First-principles data

crystal; symmetry; observed; functional; enthalpy of formation [eV atom⁻¹]
rocksalt LiH; -; formation enthalpy -91 kJ/mol (NaCl type, 298 K); DFT (PBEsol); -0.45
Np3Ir2Ga9; C2/m; -; r2SCAN meta-GGA; -0.58
PbMnO3; R-3m; -; r2SCAN+U; -1.65
Mn5F12; P312; -; r2SCAN+U; -2.83
VF4; Cmce; VF4 (hexagonal): formation enthalpy -1403.3 kJ/mol (298 K); r2SCAN+U+rVV10; -2.98
Tl7V2O2Br8; Immm; -; r2SCAN+U+rVV10; -1.18
Mo2CH; R-3m; -; r2SCAN meta-GGA; -0.12
claudetite I (As2O3); -; formation enthalpy -640.2 kJ/mol, or -1.327 eV/atom (monoclinic, 298 K); DFT-LDA; -1.41
LaNi8; C2/m; -; r2SCAN meta-GGA; -0.05
CsH; P6/mmm; CsH (Fm-3m): formation enthalpy -12 kcal/mol (298 K); r2SCAN+rVV10; -0.13
BaBi2Te4; I-42d; -; r2SCAN+rVV10; -0.69
Cu2MnF6; P2_1/c; -; r2SCAN meta-GGA; -2.19